Simulation summary

Crystal & Space group & Theory & Result \\
\hline
TlS$_2$O$_6$F$_2$ & P$\bar{3}$ & r²SCAN+rVV10 & ab-plane effective electron mass 9.4 mₑ \\
tetragonal AlBr₅Cs₂Hg & No. 107 & r²SCAN+rVV10 & first-neighbor distance r(Al–Br) 2.35 angstrom; first-neighbor distance r(Hg–Al) 3.57 angstrom; first-neighbor distance r(Cs–Br) 3.70 angstrom \\